Simulation summary

formula & symmetry & case & method & number of vacant Ga sites left & number of vacant N sites left & number of atoms left out of place (interstitial, shifted or on another element's site) & number of atoms that took a like atom's site & final distance of the struck atom from its site [Å] \\
\hline
GaN & P63mc & recoiling N atom, wurtzite structure, bonded to 4 Ga, 192-atom cell at 0 K, kicked along [-0.37 1 -0.63 0.32], 20° from pointing at a bonded neighbour, on a line that passes 0.7 Å from the Ga atom 1.8 Å ahead, one trajectory after a recoil of 29.7 eV & r²SCAN molecular dynamics & 0.00 & 1 & 2 & 0.00 & 3.4 \\